Calculated properties

Calculations on a Zn atom (with a share of the trapped electrons; neighbours O at 2.00, 2.07 and 2.21 Å; nearest metal Zn at 2.49 Å; 4.1 Å from the defect) at interstitial H (charge -1; as a hydroxyl; nearest metals Ga at 2.4 Å, Zn at 2.5 Å, Zn at 2.5 Å, Zn at 2.9 Å and Ga at 3.1 Å) in low-density non-crystalline InGaZnO₄ (mass density 5.53 g/cm³) with r2SCAN (remark: such values missed their lab check; a learned potential made the glass; it may ionize in a larger cell; metals trap two of the electrons, and in HSE06 such forms are almost never as stable as charge +1; includes a lasting rearrangement of the glass) yield a C_Q (e²qQ/h) of ⁶⁷Zn of 21.4 MHz and an EFG asymmetry parameter η of 0.49.